First-principles data

yttrium nickelate (YNiO3) (R-3c) by PBEsol → formation energy from the elements -2.28 eV per atom
Ga3In3P4Sb2 (P3m1), applied [11-20]–[1-100] shear of +4.5% by HISS+SOC (remark: doubtful: the gap is so narrow that the bands may be crossed or inverted) → calculated min. direct gap 0.043 eV